First-principles data

a-Y0.7P0.3O1.8/GaN stack
functional: r2SCAN
remark: a learned potential made the glass
insulator density: 4.245 g/cm³
insulator's optical permittivity: 3.169

a-Al0.6Mg0.4O0.95N0.24/4H-SiC stack
functional: r2SCAN
remark: a learned potential made the glass
insulator density: 2.835 g/cm³
insulator's optical permittivity: 2.999